Calculated properties

AM05 predicts that the point defect In_Ge in Ge₂N₂O (#36) (1 in every 16 substituted) has a total spin magnetic moment of the cell of 0.997 μB and a maximum atom-resolved spin moment of 0.185 μB.
PBEsol+D3 gives a neutral Al-on-As antisite (site 5 of 7) in InGa4Al2As7 (R3m) (42-atom cell) (remark: doubtful: the moment doesn't fit the electron count, so bands are partly filled on this k-mesh) a total spin magnetic moment of the cell of 0.932 μB and a maximum atom-resolved spin moment of 0.070 μB.
GGA-PBEsol gives the point defect S_O (site 3 of 3) in double perovskite Ca₂NiWO₆ (1 in every 24 substituted) a total spin magnetic moment of the cell of 8 μB and a maximum atom-resolved spin moment of 1.565 μB.
r²SCAN predicts that As substituting for S (next to 3 Cd) in PbCd3S4 (Pm) (1 in 16) has a total spin magnetic moment of the cell of 1 μB and a maximum atom-resolved spin moment of 0.270 μB.
GGA-PBEsol predicts that Na substituting for Mg in Mg2InSbN4 (Pmn21) (1 in 16) has a total spin magnetic moment of the cell of 1 μB and a maximum atom-resolved spin moment of 0.172 μB.
r2SCAN+rVV10 predicts that the point defect S_P (site 1 of 3) in Al₂B₆N₅P₃ (#156) (16.7% S doping) (remark: doubtful) has a total spin magnetic moment of the cell of 0.184 μB and a maximum atom-resolved spin moment of 0.021 μB.
GGA-PBEsol gives the point defect Se_Cl (site 1 of 6) in KTcCl₃ (#9) (1 in every 24 substituted) a total spin magnetic moment of the cell of 1 μB and a maximum atom-resolved spin moment of 0.361 μB.
MS0 gives Sc substituting for Hf (site 2 of 2) in Hf2ZrVN4 (R3m) (1 in 8) (remark: doubtful: the cells may be in different spin or electronic states, so their differences needn't come from the stated change) a total spin magnetic moment of the cell of 5.613 μB.
r2SCAN+D3(BJ) gives the neutral point defect V_Ti (site 1 of 3) in SrTi₂O₅ (#5) (48-atom supercell) a total spin magnetic moment of the cell of 2 μB and a maximum atom-resolved spin moment of 0.633 μB.
MS0 predicts that the neutral point defect V_Al (site 5 of 6) in Al₆P₂As₃Sb (#156) (48-atom supercell) (remark: doubtful: the moment doesn't fit the electron count, so bands are partly filled on this k-mesh) has a total spin magnetic moment of the cell of 1.218 μB and a maximum atom-resolved spin moment of 0.308 μB.
GGA-PBEsol gives the point defect In_Cm in CmO₂ (#225) (1 in every 8 substituted) a total spin magnetic moment of the cell of 41 μB and a maximum atom-resolved spin moment of 5.718 μB.
r2SCAN+rVV10 predicts that the point defect Mn_V in CaV₂O₅ (#59) (1 in every 8 substituted) has a total spin magnetic moment of the cell of 2 μB and a maximum atom-resolved spin moment of 2.418 μB.